Computed values

## TaNbN2 (space group Cm)
DFT-LDA results
remark: doubtful: it includes the strain energy of another functional's geometry
total energy with respect to the Imm2 configuration with 58% unlike-atom pairs: -0.839 meV per atom